Calculated properties

According to rev-vdW-DF2, an ordered monolayer of the phosphonic acid C12H24F3O3P (R-PO(OH)2 → RPO3H* + ½ H2, R = 12,12,12-trifluorododecyl) on bare Ir(111) surface (3.14 molecules per nm², 1 per cell) has a N_gauche in the tails of 0 per cell, an average number of bonds anchoring the adsorbate to the surface of 2 per molecule and a mean bond length between adsorbate O and surface Ir of 2.15 Å.
At the r2SCAN ΔSCF level, an O atom (of a hydroxyl; neighbours Ga at 1.85 Å (which has 4 O), Ga at 2.09 Å (5 O); H at 0.987 Å; 0.99 Å from the defect) at interstitial H (charge +1; as a hydroxyl; nearest metals Ga at 2.3 Å, Ga at 2.4 Å, Ga at 2.6 Å, Zn at 2.6 Å and Zn at 3.0 Å) in non-crystalline Ga-Zn oxide of metal composition Ga:Zn = 2:1 (remark: a learned potential made the glass; without the cell's charged background, about 0.2 eV higher per unit of positive charge) shows an O 1s core-level binding energy shift relative to the O average in the defect-free film of 0.91 eV.
At the rev-vdW-DF2 level, the step ZrBr2* + H* -> ZrBr* + HBr* over Al-terminated D0₂₃ ZrAl3(110) (remark: this method missed its lab check) shows a barrier height from the separately adsorbed reactants of 2.01 eV.
At the DFT-PBEsol level, interstitial Si in WSi2 (I4/mmm) (remark: the same calculation in r2SCAN missed its lab check on diffusion in compounds) shows an E_m in the basal plane of 0.40 eV and an E_m along c of 2.30 eV.
According to DFT-PBEsol, a single Pt adatom on clean MgO(100) (remark: the same calculation in r2SCAN+rVV10 missed its lab check on metal adatoms) has an adsorption energy referenced to the isolated gas-phase atom (negative if bound) of -2.886 eV.
At the LAK on r2SCAN geometries level, a Zn atom (bonded to 4 O; 2.79 Å from the defect) at interstitial H (charge +1; as a hydroxyl; nearest metals In at 2.7 Å, Zn at 2.7 Å, Zn at 2.8 Å, In at 2.8 Å and In at 2.9 Å) in amorphous 4:1:1 indium-gallium-zinc oxide (remark: such values missed their lab check; a learned potential made the glass) shows a ⁶⁷Zn NQCC (C_Q) of 19.7 MHz.
According to DFT (r2SCAN), a Zn atom (bonded to 4 O; 2.82 Å from the defect) at interstitial H (charge -1; as H on metal; nearest metals Zn at 1.7 Å, Ga at 1.7 Å, Zn at 2.8 Å, Ga at 3.1 Å and Ga at 3.1 Å) in non-crystalline Ga-Zn oxide of metal composition Ga:Zn = 5:1 (remark: not checked against measurements; a learned potential made the glass; usually not the lowest form at this charge; without the cell's charged background, about 0.2 eV higher per unit of positive charge; with the core hole its sign may differ) has an initial-state Zn 1s binding energy relative to the average for zinc in the defect-free film of -0.20 eV and a Zn 1s binding energy shift in the initial-state approximation, relative to the same atom without the defect of -0.07 eV.
According to PBE0-D3(BJ)/SMD//B3LYP-D4, the wet-etch step in which aqueous OH⁻ breaks the In-P bond of the InP cluster model In(OH)2(H2O)-PH2 (no further explicit waters, etchant at 1 mol/L, hydrolysis) (remark: this method missed its lab check; includes the metal's uptake of water; the metal may hold too few waters; with so few waters the separated reactants lie too high, so the etchant seems too reactive) has a relative Gibbs energy of the pre-reactive complex (25 °C, separated reactants as zero) of -78.8 kJ/mol, a free energy ΔG at 25 °C of the first activated complex, in which In-O forms as In-P breaks, taking the separated reactants as zero of 25.4 kJ/mol, a relative Gibbs energy of the intermediate with respect to the separated reactants, with the bond broken and no new group other than water on the metal, at 25 °C of 18.9 kJ/mol and a free energy of the product complex with respect to the isolated reactants at 25 °C of -38.9 kJ/mol.
At the PBE0-D3(BJ)/SMD//B3LYP-D4 with 12 explicit outer waters level, the aqueous-phase conversion of [Pt(C3H3O4)(H2O)3]⁺ to [Pt(C3H2O4)(H2O)2] with release of H2O and H⁺ (ligand, in any protonation state: malonate) (remark: the same calculation in ωB97M-V/SMD missed its lab check; the method's mean absolute error on like measurements is 2.2 log units) shows a dissociation constant (pKa, 25 °C) of -2.2.
According to DFT (r2SCAN), a complex of Sr at the Hf position and Y at the Hf position (SrHf–YHf) in hafnium zirconate (HfZrO4) (Pc) (polar orthorhombic phase, Hf and Zr in alternate (001) planes, charge -1) (remark: such values missed their lab check) has a ΔE_B(O 1s) w.r.t. perfect bulk (initial-state approx., 1 atom, 1.5 Å from defect center) of 2.77 eV, a ΔE_B(O 1s) w.r.t. perfect bulk (initial-state approx., 1 atom, 1.9 Å from defect center) of -0.21 eV, a ΔE_B(O 1s) w.r.t. perfect bulk (initial-state approx., 1 atom, 2.2 Å from defect center) of -0.33 eV, a ΔE_B(O 1s) w.r.t. perfect bulk (initial-state approx., 1 atom, 2.7 Å from defect center) of 2.65 eV, a ΔE_B(O 1s) w.r.t. perfect bulk (initial-state approx., 1 atom, 2.8 Å from defect center) of -0.58 eV and a ΔE_B(O 1s) w.r.t. perfect bulk (initial-state approx., 1 atom, 2.9 Å from defect center) of -0.46 eV.
According to r2SCAN + Kubo-Greenwood on PBEsol geometries, randomly placed Ti atoms on Ru sites in Ru (P63/mmc) (3.1 per 100 lattice sites, atoms at rest, averaged over directions) has a residual electrical resistivity of 11.4 μΩ·cm and a ratio of residual resistivity ρ_0 to defect content of 3.6 μΩ cm per % of sites.
According to DFT-PBEsol, Sn diffusion along the coincidence interface of Ru(0001) with Ti-terminated TiN(111) (matched at 16:13 surface cells, rotated by 13.9°, TiN strained by 0.3% and 0.3%) (remark: the same calculation in r2SCAN missed its lab check; an idealized interface) has an activation energy for diffusion along [2-1-10] (including any defect formation energy) of 4.00 eV, an activation energy for diffusion along [01-10] (including any defect formation energy) of 4.00 eV, an activation energy in the easiest direction minus the bulk value of -1.06 eV and a difference between grain-boundary and bulk activation energies plus segregation energy (lowest-barrier direction) of -1.92 eV.
At the DFT (r2SCAN) level, a complex of Mg at the Ga position and O at the As position (MgGa–OAs) in ZB gallium monoarsenide (in its lowest form at each charge) shows a minimum eigenvalue of the elastic dipole tensor P(q = -2), electron chemical potential at the VBM (positive for a defect that expands the host) of -11.5 eV, an intermediate principal value of the elastic dipole tensor (positive = expansive) for charge state -2, Fermi level at the VBM of -10.3 eV and a largest principal value of the elastic dipole tensor in charge state -2 with the Fermi level at the VBM (positive for lattice expansion) of 2.5 eV.
At the rev-vdW-DF2 level, Ir(cyclo[CCHCHCHCH]) adsorbed on Si-terminated IrSi(011) (axes b < a < c) precovered with 15.3 Si per nm² (1.57 nm² cell) (remark: an adsorbed state may be short-lived; the layer is metastable) shows a sum of net atomic Bader charges over the adsorbate of -1.95 e, an adsorption-induced work function change of -0.48 eV and a highest harmonic vibrational frequency of the adsorbate of 3155 cm^-1.
According to B3LYP-D4/C-PCM with no outer waters, [Sb(C3H2O4)(OH)4]⁻(aq) (octahedral, singlet, ligand bound by 2 carboxyl O; ligand, in any protonation state: malonate) has an O–H bond length of the H with the most positive partial charge of 0.972 Å, a ZPE of 282.9 kJ/mol and a number of atoms directly bonded to the antimony atom of 6.
At the HSE06 on r2SCAN geometries level, an In atom (bonded to 6 O; 2.96 Å from the defect) at interstitial H (charge -1; as a hydroxyl; nearest metals In at 2.5 Å, In at 2.5 Å, In at 2.8 Å, In at 3.0 Å and In at 3.3 Å) in non-crystalline In-Ga oxide of metal composition In:Ga = 3:1 (remark: such values missed their lab check, which had only other elements; a learned potential made the glass; it may ionize in a larger cell; metals trap two of the electrons, and in HSE06 such forms are almost never as stable as charge +1; includes a lasting rearrangement of the glass) shows an indium-115 quadrupolar coupling C_Q of -119 MHz.
According to RPBE ΔSCF on r2SCAN+rVV10 geometries, a C atom (bonded to 3 H and Al) of intact adsorbed AlMe2Cl on bare W(110) (coverage 0.88 per nm²) (remark: its lab check passed, but had no case like this; at best metastable, as a reacted form is lower) has an E_B(C 1s) (E_F = 0, calibrated to one experimental line) of 283.21 eV.
At the DFT-PBEsol level, the band of the Ge-H stretch of GeH bonded to three Ge (one mode per cell) beside the reacting site before the step SiH2Cl2(g) → SiHCl2* + H* (at two bonded surface atoms (bare Ge and bare Ge)) on H-terminated Ge(110) (apart from the reaction site) (1.4 nm² cell) shows a harmonic wavenumber of 1958 cm^-1.
At the PBE0-D3(BJ)/SMD//B3LYP-D4 with no outer waters level, the aqueous conversion of [Ga(C2H3N3)2(OH)(H2O)3]²⁺ (octahedral, singlet, ligand bound by 2 ring N, protonated at ring N ×2) to [Ga(C2H3N3)2(OH)(H2O)2]²⁺ (trigonal bipyramidal, singlet, ligand bound by 2 ring N, protonated at ring N ×2) (balanced by liquid water; ligand, in any protonation state: 1,2,4-triazole) (remark: not checked against measurements) shows a ΔG°(25 °C) of 5.0 kJ/mol.
According to transition-state theory with Eckart tunneling on r2SCAN-D4//ωB97X-D3(BJ), the homogeneous gas-phase protolytic reaction between Sn(CH3)3(OH) and H2O producing Sn(CH3)2(OH)2 and CH4 (remark: the same calculation in ωB97M-V missed its lab check on rates) has a log₁₀ of the second-order rate constant (cm³ molecule⁻¹ s⁻¹) in the infinite-pressure limit at 100 °C of -28.8, a log₁₀ of the second-order rate constant (cm³ molecule⁻¹ s⁻¹) in the infinite-pressure limit at 200 °C of -25.8, a log₁₀ of the second-order rate constant (cm³ molecule⁻¹ s⁻¹) in the infinite-pressure limit at 300 °C of -23.7 and a log₁₀ of the second-order rate constant (cm³ molecule⁻¹ s⁻¹) in the infinite-pressure limit at 400 °C of -22.2.
At the RPBE//rev-vdW-DF2 level, RuO(OH) adsorbed on the Al/Ru termination of RuAl(110) (remark: the same calculation in rev-vdW-DF2 missed its lab check) shows a formation energy relative to Ru(s), H2O(g) and H2(g) of 0.99 eV.
At the DFT (r2SCAN) level, an O atom (bonded to 2 In and 2 Ga at 1.91 to 2.41 Å) in non-crystalline In-Ga oxide of metal composition In:Ga = 1:5 (defect-free, quenched sample 4) (remark: such values missed their lab check; a learned potential made the glass; the sign means little, as η is near 1) shows a ¹⁷O quadrupole coupling constant (C_Q) of -1.86 MHz and an EFG tensor asymmetry of 0.96.
According to DFT-PBEsol, a random distribution of Ti on the Al sublattice of IrAl (Pm-3m) (6.1 per 100 lattice sites, or 12% of the Al sites) (remark: a cell changed shape, which a film might not allow) has an RMS atomic displacement from lattice sites of 0.05 Å and a largest principal strain against the perfect crystal at equal volume, in any cell, uncertain by up to 2 points of 4.3 %.
At the B3LYP-D4/C-PCM level, the fourth intermediate in the aqueous cleavage of the Si-N bond of Si(NH2)2(OH)-NHSiH3 (a cluster model of silicon nitride) by HF (6 further explicit waters, etchant at 1 mol/L, associative path; at this point: adduct) shows a Si(central)–N(leaving) bond length of 1.807 Å, a d(Si–F) of the new bond of 1.740 Å and an angle between the newly bound group and the leaving group at the reaction center of 179 deg.